{"formula": "fluorinated m-HfO2(-111) at a coverage of 18.3 F atoms nm⁻²", "case": "surface Hf atom (bonded to 3 O and 4 F, and to F of the adsorbate; 2.2 Å below the adsorbate-free surface's top heavy atom) beside reacted F2 (split into 2 × F (on Hf)), at a coverage of 0.76/nm²", "xc": "r2SCAN+rVV10", "remark": "the surface is metastable, as it has a lower form; other products may be lower", "minimum Hf–O bond length [Å]": 2.01, "longest Hf-O bond distance [Å]": 2.13, "minimum Hf–F bond length [Å]": 2.11, "longest Hf-F bond distance [Å]": 2.38, "distance from surface Hf to the bonded F atom of the adsorbate [Å]": 2.11}